* non-crystalline Ga2O3, Ga atom (bonded to 5 O at 1.83 to 2.13 Å), non-defective cell, melt-quench realization 1: LAK on r²SCAN geometries (remark: such values missed their lab check; a learned potential made the glass) C_Q (e²qQ/h) of ⁷¹Ga -18.0 MHz
* amorphous InGaZnO4 of low density (4.75 g/cm³), Ga atom (bonded to 4 O at 1.83 to 1.91 Å), defect-free, quenched sample 7: LAK on r²SCAN geometries (remark: such values missed their lab check; a learned potential made the glass) C_Q (e²qQ/h) of ⁷¹Ga 18.0 MHz